Computed values

1. ZrSi$_{2}$ in Cmcm, orthorhombic, magnesium diffusion via vacancies, on Si's site, paired with a Si vacancy, axes c < a < b: optB86b-vdW on r2SCAN geometries (remark: not checked against measurements; activation energies built on it missed their lab check) activation energy for migration in the [001] direction 1.02 eV, upper-bound migration barrier for diffusion in the (010) plane 1.04 eV, upper-bound activation energy for migration in three dimensions 2.06 eV, highest transition-state energy among the impurity hops, referenced to the ground-state impurity–vacancy complex 0.34 eV
2. thermal ALD of Ru on Ru(10-11) from Ru(PhEt)(chd), then NH3, doses: 10 Pa for 2 s then 100 Pa for 10 s, with 5 s purges, PhEt: ethylbenzene, chd: 1,3-cyclohexadiene: a mean-field microkinetic model on rev-vdW-DF2 (worse than guessing on published processes) (remark: this model missed its lab check; the model has no sink for the precursor's carbon, so any that stays limits growth; by-products leave only because the model's crowding weakens their binding; self-limited growth, with solid C favoured) net Ru GPC at 400 °C 0.85 atoms/nm²